Calculated properties

We ran G0W0@ωB97X-D3(BJ)//ωB97X-D3(BJ) on gaseous La(iPr-fmd)2 (name: bis(N,N'-diisopropylformamidinato)lanthanum) (remark: not checked against measurements) and found that its BE of occupied level 25 (levels counted from the highest, degeneracies grouped) is 24.2 eV, its BE of occupied level 26 (levels counted from the highest, degeneracies grouped) is 24.6 eV, its BE of occupied level 27 (levels counted from the highest, degeneracies grouped) is 24.7 eV, its BE of occupied level 28 (levels counted from the highest, degeneracies grouped) is 25.0 eV, its BE of occupied level 29 (levels counted from the highest, degeneracies grouped) is 26.8 eV and its BE of occupied level 30 (levels counted from the highest, degeneracies grouped) is 28.8 eV.